DFT results

When a metal with a share of the trapped electrons at an O vacancy holding one H (charge -1; with two electrons trapped on metals) in a-InZnO (In:Zn = 2:1) is calculated with LAK ΔSCF on r2SCAN geometries (remark: not checked against measurements; a learned potential made the glass; most sites may ionize in a larger cell; some sites aren't minima in HSE06; some sites include a lasting rearrangement of the glass; most sites are probably less stable than at charge +1), the intersite spread in the chemical shift of the In 3d photoelectron binding energy (1σ, restricted to the 32 sites where that atom is In) is 0.19 eV and the intersite spread in the chemical shift of the Zn 2p photoelectron binding energy (1σ, restricted to the 5 sites where that atom is Zn) is 0.28 eV.
We ran LAK ΔSCF on r2SCAN geometries on the nearest metal to an H on metal at an O vacancy holding two H (charge +2) in a-InZnO (In:Zn = 5:1) (remark: not checked against measurements; a learned potential made the glass; some sites include a lasting rearrangement of the glass) and found that its intersite spread in the chemical shift of the In 3d photoelectron binding energy (1σ, restricted to the 4 sites where that atom is In) is 0.23 eV.
We ran HSE06 ΔSCF on r2SCAN geometries on a metal with a share of the trapped electrons at an O vacancy holding one H (charge -1; with two electrons trapped on metals) in amorphous In-Ga-Zn oxide (In:Ga:Zn = 5:1:6) (remark: not checked against measurements; a learned potential made the glass; most sites may ionize in a larger cell; some sites aren't minima in HSE06; some sites include a lasting rearrangement of the glass; most sites are probably less stable than at charge +1) and found that its intersite spread in the chemical shift of the In 3d photoelectron binding energy (1σ, restricted to the 29 sites where that atom is In) is 0.31 eV.